{"compound": "Mo2Re2CN", "space_group": "P-6m2", "method": "r2SCAN", "compression modulus [GPa]": 376}
{"compound": "K2MgH4", "space_group": "I4/mmm", "method": "HSE06", "theoretical energy band gap [eV]": 4.50}